Calculated properties

At the ωB97M-V//ωB97X-D3(BJ) level, the gas-phase reaction of IrCl₃ with (CH₃)₂NNH₂ to form Ir(CH₃N(CH₃)NH)Cl₂ by proton transfer and HCl elimination (remark: this method missed its lab check on activation energies; strong spin-orbit coupling is left out) shows a 298 K activation enthalpy for the triplet channel measured from the separated-reactant asymptote of -74.5 kJ mol⁻¹.
At the PBE0-D3(BJ)//ωB97X-D3(BJ) level, Sc(N(CH₃)₂)3 + SiH₄ → Sc(N(CH₃)₂)2(SiH₃) + HN(CH₃)₂ (silylation, gas phase) (remark: not checked against measurements; the saddle lies below the separated products) shows an enthalpic barrier at 298 K from infinitely separated reactants along the singlet reaction path of 26.1 kJ mol⁻¹.
According to ωB97M-V//ωB97X-D3(BJ), the gas-phase protolysis CrO2Cl2 + (CH3)2NNH2 → CrO2(CH3N(CH3)NH)Cl + HCl (remark: this method missed its lab check on activation energies; part of the path wasn't followed, so the barrier may be higher) has an enthalpic barrier at 298 K from infinitely separated reactants along the singlet reaction path of 22.6 kJ mol⁻¹.
According to r²SCAN-D4//ωB97X-D3(BJ), the gas-phase oxidative addition Ru(Me-amd)2(CO) + SiH2Cl2 → Ru(Me-amd)2(SiH2Cl)Cl(CO) (Me-amd: N,N'-dimethylacetamidinate) (remark: the same calculation in ωB97M-V missed its lab check on activation energies) has an enthalpic barrier at 298 K from infinitely separated reactants along the singlet reaction path of -20.7 kJ mol⁻¹.
According to CCSD(T)//ωB97X-D3(BJ), the gas-phase ligand exchange TaHF4 + SiH4 → TaH2F3 + SiH3F (remark: not checked against measurements; its basis overbinds saddles with such heavy atoms, so the barrier is probably too low) has an enthalpic barrier at 298 K from infinitely separated reactants along the singlet reaction path of 78.5 kJ mol⁻¹.
At the CCSD(T)//ωB97X-D3(BJ) level, the gas-phase reaction of Ti(CH₃)Cl₃ with (CH₃)₂NNH₂ to form Ti(CH₃N(CH₃)NH)(CH₃)Cl₂ by proton transfer and HCl elimination (remark: the same calculation in ωB97M-V missed its lab check on activation energies; its basis overbinds saddles with such heavy atoms, so the barrier is probably too low) shows an enthalpic barrier at 298 K from infinitely separated reactants along the singlet reaction path of 18.0 kJ mol⁻¹.
At the PBE0-D3(BJ)//ωB97X-D3(BJ) level, the gas-phase oxidative addition RhCp(CO) + HF → RhHCpF(CO) (remark: the same calculation in ωB97M-V missed its lab check on activation energies) shows an enthalpic barrier at 298 K from infinitely separated reactants along the singlet reaction path of 7.1 kJ mol⁻¹.
At the r²SCAN-D4//ωB97X-D3(BJ) level, the addition WOF₄(g) + HBr(g) → W(OH)BrF₄(g) (remark: not checked against measurements) shows an enthalpic barrier at 298 K from infinitely separated reactants along the singlet reaction path of 61.7 kJ mol⁻¹.
At the r²SCAN-D4//ωB97X-D3(BJ) level, the metathesis reaction Sn(CH₃)Cl₃ + Al(CH₃)₃ → Sn(CH₃)₂Cl₂ + Al(CH₃)₂Cl in the gas phase (remark: not checked against measurements) shows an enthalpic barrier at 298 K from infinitely separated reactants along the singlet reaction path of -8.8 kJ mol⁻¹.
According to PBE0-D3(BJ)//ωB97X-D3(BJ), the gas-phase abstraction Si(CH3)3(N(CH3)2) + O → Si(CH3)3(N(CH2)(CH3)) + OH (remark: the same calculation in ωB97M-V missed its lab check on activation energies) has a 298 K activation enthalpy for the triplet channel measured from the separated-reactant asymptote of -21.9 kJ mol⁻¹.
According to CCSD(T)//PBE0-D3(BJ), the gas-phase reaction RuBr3 + SiH4 → RuHBr2 + SiH3Br (remark: not checked against measurements; the program warned about an electronic state; oxidative addition wasn't searched) has a one-step activation enthalpy at 298 K relative to the separated reactants of 0.1 kJ mol⁻¹.
According to PBE0-D3(BJ)//ωB97X-D3(BJ), the homogeneous gas reaction in which MoBr₄ oxidatively adds H₂O to afford MoH(OH)Br₄ (remark: the same calculation in ωB97M-V missed its lab check on activation energies) has a 298 K activation enthalpy for the triplet channel measured from the separated-reactant asymptote of 247.7 kJ mol⁻¹.
According to PW6B95-D3(BJ)//ωB97X-D3(BJ), the gas-phase reaction Hf(CH3)2Cp2 + Si(NH2)4 → Hf(CH3)2(NH2)Cp + Si(NH2)3(cyclo[CHCHCHCHCH]) (second reactant: a molecular model of an amino group; surface modeled: silicon nitride) (remark: not checked against measurements; the saddle lies below the separated products; another of the model's groups binds in the highest saddle, which may lie too low; a lower saddle may exist) has an enthalpic barrier at 298 K from infinitely separated reactants along the singlet reaction path of 130.6 kJ mol⁻¹.
At the ωB97M-V//ωB97X-D3(BJ) level, the protolytic elimination of HF from MoF₅ + CH₃OH to form Mo(CH₃O)F₄ in the gas phase (remark: this method missed its lab check on activation energies) shows an activation enthalpy ΔH‡ at 298 K for the doublet pathway from isolated reactants of -23.7 kJ mol⁻¹.
At the PBE0-D3(BJ)//ωB97X-D3(BJ) level, the gas-phase addition Mo((CH3)3CN)2Cl2 + SiH4 → Mo((CH3)3CNH)((CH3)3CN)(SiH3)Cl2 (remark: not checked against measurements) shows an enthalpic barrier at 298 K from infinitely separated reactants along the singlet reaction path of 106.3 kJ mol⁻¹.
According to CCSD(T)//ωB97X-D3(BJ), the protolytic elimination of HF from MoF₆ + CH₃CH₂OH to form Mo(CH₃CH₂O)F₅ in the gas phase (remark: the same calculation in ωB97M-V missed its lab check on activation energies; its basis overbinds saddles with such heavy atoms, so the barrier is probably too low) has an enthalpic barrier at 298 K from infinitely separated reactants along the singlet reaction path of 32.4 kJ mol⁻¹.
According to PBE0-D3(BJ)//ωB97X-D3(BJ), the vapor-phase protonolysis (η⁵-C5H5)Ta(CO)4 + N₂H₄ → Ta(NH₂NH)(CO)₄ + CpH (remark: the same calculation in ωB97M-V missed its lab check on activation energies; the saddle lies below the separated products) has an enthalpic barrier at 298 K from infinitely separated reactants along the singlet reaction path of 111.1 kJ mol⁻¹.
At the r²SCAN-D4//ωB97X-D3(BJ) level, the gas-phase reaction between Sb(N(CH₃)₂)3 and AlH₃ that forms SbH(N(CH₃)₂)2 and AlH₂(N(CH₃)₂) (remark: not checked against measurements; the saddle lies below the separated products) shows an enthalpic barrier at 298 K from infinitely separated reactants along the singlet reaction path of -99.4 kJ mol⁻¹.
According to CCSD(T)//ωB97X-D3(BJ), the gas-phase oxidative addition RhCl3 + CH4 → RhH(CH3)Cl3 (remark: the same calculation in ωB97M-V missed its lab check on activation energies; a ground state's spin is unsure; a large T1 diagnostic; a lower saddle may exist; its basis overbinds saddles with such heavy atoms, so the barrier is probably too low) has a 298 K activation enthalpy for the triplet channel measured from the separated-reactant asymptote of 96.3 kJ mol⁻¹.
According to ωB97M-V//ωB97X-D3(BJ), the gas-phase abstraction SiH(N(CH3)2)3 + H → SiH(N(CH2)(CH3))(N(CH3)2)2 + H2 (remark: this method missed its lab check on activation energies) has an activation enthalpy ΔH‡ at 298 K for the doublet pathway from isolated reactants of 10.8 kJ mol⁻¹.
According to PW6B95-D3(BJ)//ωB97X-D3(BJ), the homogeneous gas reaction in which Ni(CO)₃ oxidatively adds H₂S to afford NiH(SH)(CO)₃ (remark: the same calculation in ωB97M-V missed its lab check on activation energies) has an enthalpic barrier at 298 K from infinitely separated reactants along the singlet reaction path of 97.5 kJ mol⁻¹.